Simulation summary

trigonal BaSrAg2As2 (space group No. 164) by PET-OMAD-S (machine-learned potential) => cell volume per atom 25.4 A^3/atom